Calculated properties

[PBEsol] YAl3N4 [P-43m, No. 215], P = 4 GPa: a-axis lattice constant = 4.563 Å, theoretical density = 3.948 g cm⁻³, mean nearest-neighbour (NN) spacing = 1.953 Å, Y-site bond length averaged over the 4 nearest neighbours = 2.154 Å